First-principles data

Task: estimate the DFT (r2SCAN) result for SiO<sub>2</sub> [#152] (α-quartz structure, in tension along [10-1-1], other stresses relaxed) (remark: the indices depend on the axes' setting, which may be turned 180° about c from the usual one; past the peak, where the crystal may have given way).
Answer: interatomic distance of the most elongated Si-O neighbor pair at 5% strain in tension 1.622 Å